* (11-20)-oriented ordered Ga₀.₅Al₀.₅P surface in R3m, thickness t = 5.8 Å: RPBE (remark: doubtful: it includes the strain energy of another functional's geometry) surface formation energy 0.7 J/m^2
* SbScSe2Te in R3m, sheet, 3 layers: PBE+D3(BJ) (remark: doubtful) vacuum work function 3.8 eV
* fcc Cu: DFT (PBEsol) a 3.566 Å, mass per unit volume 9.307 g/cm^3, mean nearest-neighbour distance 2.522 Å, shortest nearest-neighbor distance 2.522 Å; vs expt.: a = 3.615 Å (ccp), density 8.96 g/cm³ (fc cubic, 293 K)
* cubic BAs in F-43m, neutral arsenic antisite on the boron site (As_B), B-rich environment, 54 atoms per supercell: DFT (PBEsol) (remark: doubtful) E_f 3.7 eV
* (11-20)-oriented AlB₂ surface in P6/mmm, thickness t = 10.5 Å: DFT-LDA (remark: doubtful: it includes the strain energy of another functional's geometry) surface formation energy 2.5 J/m^2
* ordered Ga₁.₅Al₀.₅S₃ in R3: PET-OMat-S+D3(BJ) (machine-learned potential) V/N 18 Å³ per atom
* (010)-oriented Al₆As₂PSb₃ surface in Cm, thickness t = 18.7 Å: DFT (PBEsol) ionization energy 4.8 eV
* (010)-oriented InS surface in Pnnm, thickness t = 10.7 Å: r2SCAN meta-GGA (remark: doubtful: it includes the strain energy of another functional's geometry) surface formation energy 0.9 J/m^2
* ordered In₀.₅Ga₀.₅S₀.₅Se₀.₅ in R3m: PET-OMAD-S+D3(BJ) (machine-learned potential) V/N 23 Å³ per atom
* AlGaInN₃ in P3m1: DFT (PBEsol) theoretical smallest direct gap 0.806 eV
* (11-20)-oriented ZrMgO₃ surface in R3c, thickness t = 10.7 Å: DFT (PBE) E_vac − E_CBM 2.8 eV
* GaInS₃ in R3c: DFT-LDA V/N 19 Å³ per atom